formula; symmetry; functional; electron density of states mass [m_e]; effective density of conduction states at 300 K [per cm³]; distance to the next conduction band [eV]; hole mass [m_e]; hole density of states mass [m_e]; effective density of valence states at 300 K [per cm³]
rubidium thallium iodide (Rb3TlI4); I4/mmm, #139; r2SCAN+rVV10; 0.99; 2.5e+19; 0.00; 0.77; 1.7; 5.7e+19